Computed values

Crystal; System; Method; Remark; Lower limit of log10(uptake rate on TiN(100) / uptake rate on SiO₂) at 150 °C; Lower limit of log10(uptake rate on TiN(100) / uptake rate on SiO₂) at 250 °C; Upper limit of log10 of the uptake rate on TiN(100) over that on SiO₂ at 150 °C; Upper limit of log10 of the uptake rate on TiN(100) over that on SiO₂ at 250 °C
TiN(100) (bare) versus OH-terminated a-SiO₂ at 4.1 per nm²; initial uptake of bis(cyclopentadienyl)dihydridomolybdenum with no inhibitor, precursor pressure at the surface 10 Pa; transition-state theory on r²SCAN+rVV10 (no better than guessing on published processes); "this method missed its lab check on sticking probabilities; first steps on ideal surfaces, not a film's selectivity; one patch of a glass that a learned potential made; the limits are for a further step that takes 1 s or no time; the slab has a lower form; this approach missed its lab check on selectivity; uptake on SiO2 may be too high; uptake on TiN(100) may be too high"; 0.0; 4.7; 7.5; 6.9